First-principles data

Task: estimate the DFT (PBEsol) result for the (101) surface of MgIn2Se4 (space group I-42m) (5.2 Å film).
Answer: surface energy 0.32 J/m²

Task: estimate the DFT (PBEsol) result for Ba₂In (space group Pnma, No. 62).
Answer: density of states within about 0.4 eV of the Fermi level 1.094 states/eV per atom

Q: What does DFT (r2SCAN) give for the neutral Cu interstitial in MgHg₃Se₂Te₂ (space group Pmm2, No. 25) (32-atom supercell, referenced to the pure elements)?
A: The defect formation energy is 1.34 eV.

Q: What does hybrid DFT (HSE06) give for the (11-20) surface plane of Ag₄Cu₃Al (space group R3m, No. 160) (4.2 Å thick) (remark: doubtful: it includes the strain energy of another functional's geometry)?
A: The surface energy is 1.07 J/m².

Task: estimate the DFT (PBEsol) result for a Cd-on-Mg substitution (site 1 of 2) in MgHgS₂ (space group P1, No. 1) (site fraction 1/8).
Answer: substitution energy 1.56 eV

Q: What does SevenNet-l3i5 (machine-learned potential) give for a neutral Pt vacancy (site 2 of 2) in Ca4Pt3 (space group R-3m) (28-atom cell, Pt-rich)?
A: The defect formation energy is 1.61 eV.

Q: What does DFT (r2SCAN) give for a Mn-on-Ni substitution (next to 6 Co, 4 Cr and 2 Ni) in Cr₂Co₃Ni₃ (space group Pmmm, No. 47) (site fraction 1/12) (remark: doubtful: the cells may differ in a second way, such as a distortion that only some of them made, so their differences needn't come from the stated change)?
A: The lattice constant a is 3.534 Å, the lattice constant b is 3.567 Å, the lattice constant c is 6.922 Å, the mean distance from the doped site to its 12 nearest neighbours is 2.524 Å and the change in volume per atom is -0.719 %.

Q: What does DFT (r2SCAN) give for Zr₂TiIr₂In₃ (space group Amm2, No. 38)?
A: The density of states within about 0.2 eV of the Fermi level is 0.325 states/eV per atom.

Task: estimate the mBEEF result for a two-dimensional crystal of Pd₃V₂S₈ (space group P-3m1, No. 164) (3L).
Answer: ionization potential 7.19 eV

Task: estimate the r2SCAN+D3(BJ)-ATM result for TaNbWSi₆ (space group Fmm2, No. 42).
Answer: density of states within about 0.2 eV of the Fermi level 0.243 states/eV per atom

Q: What does rVV10 give for a Pb-on-In substitution in Mg₃In (space group P6₃/mmc, No. 194) (site fraction 1/12)?
A: The density of states within about 0.4 eV of the Fermi level is 0.440 states/eV per atom.

Task: estimate the DFT (r2SCAN) result for a neutral Ni vacancy in BaCa2LaNi (space group P4/mmm) (30-atom cell, from the pure elements).
Answer: defect formation energy 0.43 eV

Task: estimate the DFT (r2SCAN) result for the (100) surface of K2TiF5 (space group Immm) (8.0 Å film).
Answer: mean distance to the nearest neighbour 2.106 Å, distance between the film's outermost nuclei 6.223 Å and shortest distance between two atoms 1.932 Å

Task: estimate the HSE12s result for a Hf-on-In substitution in Ti₂InN MAX phase (12.5% Hf substitution).
Answer: density of states within about 0.4 eV of the Fermi level 0.451 states/eV per atom

Q: What does PBEsol+DMFT give for the (100) surface plane of HfNiSi₂ (space group P4/nmm, No. 129) (7.3 Å thick)?
A: The calculated band gap is 0.00 eV.

Q: What does DFT (r2SCAN) give for the (11-20) surface plane of In₃GaAsSb₃ (space group R3m, No. 160) (8.9 Å thick)?
A: The ionization potential is 4.87 eV.

Task: estimate the DFT (PBEsol) result for MnAuSe4 (space group P2/m).
Answer: lattice constant a 4.898 Å, lattice constant b 3.619 Å, lattice constant c 7.026 Å and β of the conventional cell 91.60 °

Q: What does SevenNet-0 (machine-learned potential) give for a neutral P vacancy (site 1 of 4) in Ga4Al3P7 (space group Imm2) (28-atom cell, from the pure elements)?
A: The defect formation energy is 3.02 eV.

Task: estimate the DFT (r2SCAN) result for the (110) surface plane of HfNbTi₃C₅ (space group I4mm, No. 107) (4.4 Å thick).
Answer: surface energy 1.85 J/m²

Task: estimate the EAM (force field) result for PtPd6Au2 (space group C2/m).
Answer: bulk modulus 181 GPa

Task: estimate the hybrid DFT (HSE06) result for Sn substituting for Ge (site 1 of 2) in Ge3Si5 (space group I-42m) (1 in 24) (remark: doubtful: it includes the strain energy of another functional's geometry).
Answer: substitution energy 0.49 eV

Task: estimate the DFT (r2SCAN) result for neutral Pd on the Zn site in NbPd₅Zn (space group P4/mmm, No. 123) (simulation box of 28 atoms).
Answer: mean outward shift of the defect site's first shell of neighbours 0.048 Å and largest shift of a host atom 0.050 Å

Q: What does DFT (PBEsol) give for Sr₃Zn₃SiGe₂ (space group R32, No. 155)?
A: The volume is 23.7 Å³ per atom.

Q: What does DFT (r2SCAN) give for neutral Te on the Sc site (13-fold site) in Sc₆CoTe₂ (space group P-62m, No. 189) (simulation box of 27 atoms)?
A: The density of states within about 0.4 eV of the Fermi level is 0.895 states/eV per atom.